Calculated properties

formula  space group  theory  remark  formation energy [eV atom⁻¹]
Ca2AuO2Br  R-3m  r²SCAN+D3(BJ)  doubtful: it includes the strain energy of another functional's geometry  -2.3